Calculations on an O atom (bonded to 2 Ga and 1 Zn at 1.83 to 1.99 Å) in amorphous InGaZnO4 with a low mass density of 4.75 g cm⁻³ (defect-free, quenched sample 3) with HSE06 on r²SCAN geometries (remark: such values missed their lab check; a learned potential made the glass) yield a quadrupole coupling C_Q of ¹⁷O of 5.41 MHz.